| compound | space group | system | method | result |
|---|---|---|---|---|
| orthorhombic gold tin antimonide AuSn$_{4}$Sb$_{3}$(110) surface | Pmn2$_{1}$, #31 | thickness t = 12.0 Å | HSE | electron affinity χ 4.18 eV |
| triclinic hafnium titanium carbide Hf$_{5}$Ti$_{2}$C$_{7}$ | P$\bar{1}$, #2 | Zr substitutional on Hf (ZrHf) (site 3 of 3), 1-in-10 replacement | MS-PBEl | density of states N(E) averaged over approximately E$_{F}$ ± 0.4 eV 0.144 states/eV per atom |